First-principles data

formula, symmetry, case, functional, density of states within about 0.4 eV of the Fermi energy [states/eV per atom]
Ru₆WV, P6̄m2, "neutral antisite tungsten on the ruthenium sublattice (site 2 of 2), periodic cell with 24 atoms", OFR2, 0.997